| Formula | Space group | Functional | Result |
|---|---|---|---|
| CeYSe3 | No. 63 | r²SCAN+rVV10 | first-neighbor distance r(Y–Se) 2.77 Å; first-neighbor distance r(Ce–Se) 2.93 Å |
| C8H14CuO12 | No. 4 | r²SCAN+rVV10 | first-neighbor distance r(H–O) 0.97 Å; first-neighbor distance r(H–C) 1.09 Å; first-neighbor distance r(C–O) 1.22 Å; first-neighbor distance r(Cu–O) 1.91 Å |